NiAs-type niobium monosulfide by mBEEF => electronic DOS in a window of about ±0.2 eV centered on the Fermi energy 0.632 states/eV per atom, average electron speed at the Fermi level 5.548 10⁵ m/s
ruthenium monosilicide [Pnma] by rVV10 => electronic DOS in a window of about ±0.2 eV centered on the Fermi energy 0.691 states/eV per atom
HfPdCuIn [F-43m], +4.5% biaxial strain in the (110) plane, other dimensions held by LDA (VWN) => electronic DOS in a window of about ±0.2 eV centered on the Fermi energy 0.446 states/eV per atom, average electron speed at the Fermi level 4.946 10⁵ m/s
LaTi2PdAu [I4mm], on the lattice of LaTi2PdRh by r²SCAN => electronic DOS in a window of about ±0.2 eV centered on the Fermi energy 1.075 states/eV per atom
TiNbCu3Al3 [P4mm] by r²SCAN => electronic DOS in a window of about ±0.2 eV centered on the Fermi energy 0.596 states/eV per atom
ScNiZn4 [P-6m2] by AM05 => electronic DOS in a window of about ±0.2 eV centered on the Fermi energy 0.513 states/eV per atom
MgPtAgIn [F-43m], on the lattice of MgPtCuIn by LDA => electronic DOS in a window of about ±0.2 eV centered on the Fermi energy 0.270 states/eV per atom, average electron speed at the Fermi level 12.16 10⁵ m/s
AlPdAu6 [I4/mmm] by TM => electronic DOS in a window of about ±0.2 eV centered on the Fermi energy 0.305 states/eV per atom
HfWNb2C4 [Pmmm] by r2SCAN+SOC => electronic DOS in a window of about ±0.2 eV centered on the Fermi energy 0.318 states/eV per atom
La4Ag3Zn [P4/mmm], at 4 GPa by PBEsol => electronic DOS in a window of about ±0.2 eV centered on the Fermi energy 0.989 states/eV per atom
Sc2Ru4ZnGa [P4/mmm] by MS0 => electronic DOS in a window of about ±0.2 eV centered on the Fermi energy 1.061 states/eV per atom
Ag7P [Fm-3m] by PBEsol (remark: doubtful) => electronic DOS in a window of about ±0.2 eV centered on the Fermi energy 0.282 states/eV per atom
HfRh2Cu [P4/mmm] by WC => electronic DOS in a window of about ±0.2 eV centered on the Fermi energy 0.888 states/eV per atom, average electron speed at the Fermi level 2.898 10⁵ m/s
HfTiZnIn [P4mm] by rev-vdW-DF2 => electronic DOS in a window of about ±0.2 eV centered on the Fermi energy 1.012 states/eV per atom, average electron speed at the Fermi level 2.507 10⁵ m/s
Lu4SnC2Bi [P-6m2] by BEEF-vdW => electronic DOS in a window of about ±0.2 eV centered on the Fermi energy 0.357 states/eV per atom
Ca2PdAu [Fm-3m], -0.5% biaxial strain in the (110) plane by MS2 => electronic DOS in a window of about ±0.2 eV centered on the Fermi energy 0.449 states/eV per atom, average electron speed at the Fermi level 7.128 10⁵ m/s, strain energy 0.342 meV/atom, mean in-plane normal stress in the tension-positive convention -0.474 GPa